We ran r2SCAN meta-GGA on Hf2ON2 [C2/m] and found that its nearest neighbours (Hf–N) is 2.05 Å and its nearest neighbours (Hf–O) is 2.18 Å. When Y12Cu6Sn [Im-3] is calculated with r2SCAN meta-GGA (remark: metallic, and in good metals electrons carry most of the heat), the bulk over shear modulus is 2.06, the longitudinal sound speed is 4.18 km/s, the transverse sound speed is 2.27 km/s, the mean sound speed is 2.53 km/s, the Debye temperature is 257 K and the minimum lattice thermal conductivity is 0.56 W/(m K).